RuSrO$_3$ (Pnma) by r²SCAN → E$_f$ -2.06 eV/atom
Ta$_2$O$_5$ (Pnma), start: HSE06 by derived from G0W0@HSE06 → one-shot GW bandgap correction ΔE$_g$ on top of HSE06 1.04 eV
ScGaB$_2$O$_6$ (R-3) by r²SCAN → compression modulus 194 GPa
Ir$_6$Y$_2$B (Fm-3m) by r²SCAN → compression modulus 239 GPa
Fe$_6$LiGe$_5$(10-14) slab (R-3m) by r²SCAN → workfunction 4.19 eV
TiCrBr$_6$ (P-31c) by r2SCAN+U+rVV10 → atomic volume 27.8 Å³ per atom
BaZnC$_2$O$_6$ (R3) by r2SCAN+rVV10 → ρ 4.42 g/cm³, energy above the lowest-energy combination of other phases 27 meV/atom, cohesive energy 5.67 eV/atom
Ta3Ga2 (P4/mbm), (211) surface by r²SCAN → E$_{surf}$ 2.42 J m-2